transition-state theory on HSE06-D3(BJ)//r²SCAN+rVV10 predicts that TaCl5 adsorbed on methylated a-SiO2 (SiOCH model) with 2.8 Si-CH3 and 1.4 OH per nm² (1.45 nm² supercell, gas pressure 10 Pa) (remark: not checked against measurements; one patch of a glass that a learned potential made; the slab may have a lower form) has a log10 θ_mol,eq (fractional, non-reactive) at 250 °C of -4.2. transition-state theory on r²SCAN+rVV10 predicts that (cyclopentadienyl)tris(dimethylamido)hafnium adsorbed on a full inhibitor layer of CF3COOH (bound by CF3COOH → C2OF3* + O* + ½ H2; 3.4 per nm²), less one molecule per cell, on bare tungsten(110) (1.48 nm² supercell, gas pressure 10 Pa) (remark: not checked against measurements; with estimated vibrations) has a log10 θ_mol,eq (fractional, non-reactive) at 250 °C of -5.1.